DFT results

Formula; System; Functional; Isotropic principal value of the elastic dipole (positive if it expands the crystal) (charge -1, Fermi level at the valence band top) [eV]
diamond cubic Si; F_i defect, in its lowest form at each charge; DFT-r2SCAN; 3.5